crystal, symmetry, functional, mixing energy relative to TiNiGe and ZrNiGe in the F-43m structure [meV/atom]
ZrTi3Ni4Ge4, P-43m, RPA@r2SCAN, 16.43